r2SCAN predicts that HgCd3Te4 (P-43m) has a logarithmic average phonon frequency ω_log at 0.1 holes per atom in r2SCAN of 3.7 meV.